Simulation summary

compound	space group	theory	magnetic moment [μB/atom]
ordered W0.75Mo0.25	#225	DFT-PBEsol	0.0
RaGd2O4	#62	DFT (r2SCAN)	0.0
LuNi4P2	#136	DFT (r2SCAN)	0.0
AsTe	Fm-3m	r²SCANh	0.0